Simulation summary

| formula | symmetry | theory | remark | formation energy referenced to the Pm$\bar{3}$n phases of Nb$_{3}$Si and Ta$_{3}$Si [meV/atom] |
|---|---|---|---|---|
| Ta2NbSi | Ama2 | r2SCAN | doubtful: the cell and its end members may not have kept one structure | 1.303 |
| ordered Ta$_{2.5}$Nb$_{0.5}$Si | No. 115 | r2SCAN+D3(BJ)-ATM+SOC | doubtful: the cell and its end members may not have kept one structure | 0.980 |